We ran DFT (PBE) on Na2O [Fm-3m] (-3% uniaxial strain along [001], other dimensions held) (remark: doubtful) and found that its directionally averaged hole effective mass (harmonic mean) is 1.323 m_e.
We ran DFT (PBEsol) on MgPbSe2 [R-3m] and found that its K_0 is 59 GPa.
Experiment gives unstrained ZnSe (cubic, F-43m) an electron mass of 0.17 m_e. When zinc-blende ZnSe [F-43m] (+0.75% biaxial strain in the (001) plane) is calculated with DFT (PBE), the electron band mass is 0.09 m_e.
When antifluorite Na2Se [Fm-3m] (at 1 GPa) is calculated with HSE06@PBE, the calculated energy band gap is 3.1 eV.